Calculated properties

Formula, Symmetry, Theory, Remark, ΔHf [eV atom⁻¹]
orthorhombic As2MgSi, Pna2_1, rMS-RPBEl, -, -0.33
rhombohedral BaCdInPd, R3m, hybrid DFT (HSE06), -, -0.57
trigonal Cd3MgS4, P3m1, DFT-PBEsol, -, -0.82
monoclinic Hf2SSe3, Pm, rev-vdW-DF2, doubtful: it includes the strain energy of another functional's geometry, -1.47
tetragonal FrNbS4Tl2, I-42m, PET-MAD-S 1.6+D3(BJ) (machine-learned potential), -, -1.05
BiTlSe3, R3m, RPA@r²SCAN, -, -0.26
trigonal BaCaPb2Zn2, P-3m1, DFT (r2SCAN), -, -0.52
SrAsPN4, Cc, SCAN, doubtful: it includes the strain energy of another functional's geometry, -0.61
tetragonal B2VW2, P4/mbm, SCAN, -, -0.49
In2ZrCl6, P-3m1, DFT (LDA), doubtful: it includes the strain energy of another functional's geometry, -1.52
hexagonal AlSnZr6, P-6m2, DFT (LDA), doubtful: it includes the strain energy of another functional's geometry, -0.37
tetragonal GeHf4Si, I422, PET-MAD-S 1.6 (machine-learned potential), -, -0.75
Cu2InAuSn2, P-4m2, DFT-PBEsol, -, -0.04
monoclinic Ba2In3Sn, Cm, DFT-PBEsol, -, -0.55
YAuSe2, R-3m, DFT (LDA), -, -0.94
Co3PtMn4, Im-3m, MS0, -, -0.35